DFT results

r²SCAN gives Hf3Al2B4 [R32] (remark: doubtful: the cell and its end members may not have kept one structure) an energy of mixing ΔE_mix (reference states: HfB2 and HfAl2, both in space group P6/mmm) of 280.1 meV per atom.
When SiC (P63mc) is measured, a = 3.082, c = 5.039 Å (α, hexagonal) and the density is 3.2 g/cm³ (2H wurtzite, single crystal, X-ray density, X-ray diffraction). r²SCAN gives 2H-SiC an a of 3.074 Å, a length of lattice vector c of 5.047 Å, a density of 3.223 g cm⁻³, a ⟨d_NN⟩ of 1.882 Å, a minimum distance from C to its nearest neighbors of 1.882 Å and a longest C bond length in the first coordination shell of 1.897 Å.